Within r2SCAN, monoclinic MgCu₃Al₉ (C2/m) is found to have a 400–700 nm absorption cross section per volume of a sphere in water in the small-particle limit of 5.5 μm²/μm³ and a 700–1350 nm absorption cross section per volume of a sphere in water in the small-particle limit of 1.7 μm²/μm³.

hexagonal Hf₆PdSb₂ (P6̄2m) was studied in r2SCAN, where its 400–700 nm absorption cross section per volume of a sphere in water in the small-particle limit equals 15 μm²/μm³ and its 700–1350 nm absorption cross section per volume of a sphere in water in the small-particle limit equals 4.1 μm²/μm³.

LaSe3 (Cmcm) was studied in r2SCAN+rVV10, where its 400–700 nm absorption cross section per volume of a sphere in water in the small-particle limit equals 37 μm²/μm³ and its 700–1350 nm absorption cross section per volume of a sphere in water in the small-particle limit equals 1.3 μm²/μm³.

Within r2SCAN, tetragonal SrPd₃Si (P4/nmm) is found to have a 400–700 nm absorption cross section per volume of a sphere in water in the small-particle limit of 21 μm²/μm³ and a 700–1350 nm absorption cross section per volume of a sphere in water in the small-particle limit of 5.5 μm²/μm³.

Within r2SCAN, orthorhombic Ni₆Cu₅As (Immm) is found to have a 400–700 nm absorption cross section per volume of a sphere in water in the small-particle limit of 20 μm²/μm³ and a 700–1350 nm absorption cross section per volume of a sphere in water in the small-particle limit of 4.4 μm²/μm³.

Within r2SCAN, V8Pt (I4/mmm) is found to have a 400–700 nm absorption cross section per volume of a sphere in water in the small-particle limit of 10 μm²/μm³ and a 700–1350 nm absorption cross section per volume of a sphere in water in the small-particle limit of 3.8 μm²/μm³.

Within r2SCAN, KCuPaS4 (P21/m) is found to have a 400–700 nm absorption cross section per volume of a sphere in water in the small-particle limit of 19 μm²/μm³ and a 700–1350 nm absorption cross section per volume of a sphere in water in the small-particle limit of 4.9 μm²/μm³.

Within r2SCAN, orthorhombic Sc₆NiPt₅ (Cmmm) is found to have a 400–700 nm absorption cross section per volume of a sphere in water in the small-particle limit of 30 μm²/μm³ and a 700–1350 nm absorption cross section per volume of a sphere in water in the small-particle limit of 6.3 μm²/μm³.

Within r2SCAN, tetragonal PdCu₂Zn₃ (P4/mmm) is found to have a 400–700 nm absorption cross section per volume of a sphere in water in the small-particle limit of 30 μm²/μm³ and a 700–1350 nm absorption cross section per volume of a sphere in water in the small-particle limit of 1.5 μm²/μm³.

Cu2AuGe4 (C2/m) was studied in r2SCAN, where its 400–700 nm absorption cross section per volume of a sphere in water in the small-particle limit equals 9.5 μm²/μm³ and its 700–1350 nm absorption cross section per volume of a sphere in water in the small-particle limit equals 2.6 μm²/μm³.

Within r2SCAN, orthorhombic ScMgZn₂ (Cmcm) is found to have a 400–700 nm absorption cross section per volume of a sphere in water in the small-particle limit of 19 μm²/μm³ and a 700–1350 nm absorption cross section per volume of a sphere in water in the small-particle limit of 5.7 μm²/μm³.

Within r2SCAN, orthorhombic La₃WC₃ (Cmcm) is found to have a 400–700 nm absorption cross section per volume of a sphere in water in the small-particle limit of 14 μm²/μm³ and a 700–1350 nm absorption cross section per volume of a sphere in water in the small-particle limit of 5.7 μm²/μm³.

Within r2SCAN, hexagonal Sc₂Ni₃Al (P6₃/mmc) is found to have a 400–700 nm absorption cross section per volume of a sphere in water in the small-particle limit of 18 μm²/μm³ and a 700–1350 nm absorption cross section per volume of a sphere in water in the small-particle limit of 4.5 μm²/μm³.

Mg14BiSb (P-6m2) was studied in r2SCAN, where its 400–700 nm absorption cross section per volume of a sphere in water in the small-particle limit equals 7.2 μm²/μm³ and its 700–1350 nm absorption cross section per volume of a sphere in water in the small-particle limit equals 2.1 μm²/μm³.

rhombohedral Hf₄ZnC₂N (R3̄m) was studied in r2SCAN, where its 400–700 nm absorption cross section per volume of a sphere in water in the small-particle limit equals 14 μm²/μm³ and its 700–1350 nm absorption cross section per volume of a sphere in water in the small-particle limit equals 6.2 μm²/μm³.

tetragonal HfTa₂Pd₉ (I4/mmm) was studied in r2SCAN, where its 400–700 nm absorption cross section per volume of a sphere in water in the small-particle limit equals 7.3 μm²/μm³ and its 700–1350 nm absorption cross section per volume of a sphere in water in the small-particle limit equals 3.7 μm²/μm³.

hexagonal BaAuZn (P6̄m2) was studied in r2SCAN, where its 400–700 nm absorption cross section per volume of a sphere in water in the small-particle limit equals 31 μm²/μm³ and its 700–1350 nm absorption cross section per volume of a sphere in water in the small-particle limit equals 7.5 μm²/μm³.

rhombohedral YSc₂Au₄In (R3̄m) was studied in r2SCAN, where its 400–700 nm absorption cross section per volume of a sphere in water in the small-particle limit equals 20 μm²/μm³ and its 700–1350 nm absorption cross section per volume of a sphere in water in the small-particle limit equals 4.4 μm²/μm³.

TaNbC (C2/m) was studied in r2SCAN, where its 400–700 nm absorption cross section per volume of a sphere in water in the small-particle limit equals 12 μm²/μm³ and its 700–1350 nm absorption cross section per volume of a sphere in water in the small-particle limit equals 4.9 μm²/μm³.

Within r2SCAN, tetragonal Sr₂Rh₃CuAs₄ (P4̄m2) is found to have a 400–700 nm absorption cross section per volume of a sphere in water in the small-particle limit of 31 μm²/μm³ and a 700–1350 nm absorption cross section per volume of a sphere in water in the small-particle limit of 6.7 μm²/μm³.

Within r2SCAN, Nb3PdC (Cmcm) is found to have a 400–700 nm absorption cross section per volume of a sphere in water in the small-particle limit of 14 μm²/μm³ and a 700–1350 nm absorption cross section per volume of a sphere in water in the small-particle limit of 4.1 μm²/μm³.

orthorhombic Sr₂Cu₂Sn (Immm) was studied in r2SCAN, where its 400–700 nm absorption cross section per volume of a sphere in water in the small-particle limit equals 23 μm²/μm³ and its 700–1350 nm absorption cross section per volume of a sphere in water in the small-particle limit equals 4.2 μm²/μm³.

tetragonal Sc₄Ga₂O (I4/mmm) was studied in r2SCAN, where its 400–700 nm absorption cross section per volume of a sphere in water in the small-particle limit equals 19 μm²/μm³ and its 700–1350 nm absorption cross section per volume of a sphere in water in the small-particle limit equals 5.0 μm²/μm³.

rhombohedral SrCa₂Cu₂Si₂ (R3̄m) was studied in r2SCAN, where its 400–700 nm absorption cross section per volume of a sphere in water in the small-particle limit equals 20 μm²/μm³ and its 700–1350 nm absorption cross section per volume of a sphere in water in the small-particle limit equals 5.3 μm²/μm³.

ScPtAu2 (I-4m2) was studied in r2SCAN, where its 400–700 nm absorption cross section per volume of a sphere in water in the small-particle limit equals 10 μm²/μm³ and its 700–1350 nm absorption cross section per volume of a sphere in water in the small-particle limit equals 4.4 μm²/μm³.

Within r2SCAN, tetragonal LaRhAg₂ (I4/mmm) is found to have a 400–700 nm absorption cross section per volume of a sphere in water in the small-particle limit of 11 μm²/μm³ and a 700–1350 nm absorption cross section per volume of a sphere in water in the small-particle limit of 4.7 μm²/μm³.

tetragonal La₂RhPd₃Si₄ (P4̄m2) was studied in r2SCAN, where its 400–700 nm absorption cross section per volume of a sphere in water in the small-particle limit equals 21 μm²/μm³ and its 700–1350 nm absorption cross section per volume of a sphere in water in the small-particle limit equals 7.2 μm²/μm³.

La4Co2Ni (I-42d) was studied in r2SCAN, where its 400–700 nm absorption cross section per volume of a sphere in water in the small-particle limit equals 13 μm²/μm³ and its 700–1350 nm absorption cross section per volume of a sphere in water in the small-particle limit equals 3.2 μm²/μm³.

tetragonal Hf₂RhCu (P4/mmm) was studied in r2SCAN, where its 400–700 nm absorption cross section per volume of a sphere in water in the small-particle limit equals 22 μm²/μm³ and its 700–1350 nm absorption cross section per volume of a sphere in water in the small-particle limit equals 5.6 μm²/μm³.

tetragonal Li₂PdAuCd₄ (P4/mmm) was studied in r2SCAN, where its 400–700 nm absorption cross section per volume of a sphere in water in the small-particle limit equals 29 μm²/μm³ and its 700–1350 nm absorption cross section per volume of a sphere in water in the small-particle limit equals 1.6 μm²/μm³.

orthorhombic Zr₃C (Immm) was studied in r2SCAN, where its 400–700 nm absorption cross section per volume of a sphere in water in the small-particle limit equals 17 μm²/μm³ and its 700–1350 nm absorption cross section per volume of a sphere in water in the small-particle limit equals 6.5 μm²/μm³.

orthorhombic ordered Zr₀.₅Ti₀.₅Rh (Cmcm) was studied in r2SCAN, where its 400–700 nm absorption cross section per volume of a sphere in water in the small-particle limit equals 10 μm²/μm³ and its 700–1350 nm absorption cross section per volume of a sphere in water in the small-particle limit equals 4.4 μm²/μm³.